Within PET-MAD-S 1.6 (machine-learned potential), Au4 K4 S3 Se1 (space group Pm, No. 6) is found to have a transverse speed of sound in a polycrystal of 0.984 km/s and an elastic Debye temperature of 103.8 K. Cd1 F6 Sr1 Zn1 (space group P312, No. 149) was studied in DFT (PBEsol), where its bulk modulus equals 67 GPa. Within DFT (r2SCAN), MgZn2O3 (space group Immm) is found to have a volume of 10.6 Å³/atom. Within DFT (PBEsol), Ba1 Cd1 O1 Po1 (space group P6₃mc, No. 186) is found to have a formation energy of -1.44 eV/atom. Within vdW-DF3-opt1, Ga1 In1 N2 Ti6 (space group Fm3̄m, No. 225) is found to have a volume of 13.9 Å³/atom. Within DFT (PBEsol), La1 Se4 Y1 (space group C2/m, No. 12) is found to have a static dielectric constant of 14.2. LaHTeSe (space group Pm) was studied in N12-SX, where its computed band gap equals 2.61 eV. Within HSE06+D3(BJ), Hf1 S1 Se1 (space group P3m1, No. 156) (at 2 GPa) is found to have a volume of 21.3 Å³/atom. Within DFT (r2SCAN), Ba1 O6 Te1 W1 (space group P3, No. 143) is found to have an electron effective mass of 1.21 m_e. Within MACE-MPA-0 (machine-learned potential), Ti3InN (space group Pm-3m) is found to have a volume of 14.9 Å³/atom. Pt1 Rh1 V1 W1 (space group Pmmm, No. 47) (+4.5% shear strain between [100] and [001]) was studied in hybrid DFT (HSE06) (remark: without LO-TO splitting), where its highest zone-center phonon equals 260 cm-1. Al2 As3 In4 Sb3 (space group P3m1, No. 156) was studied in DFT (r2SCAN), where its volume equals 29.8 Å³/atom.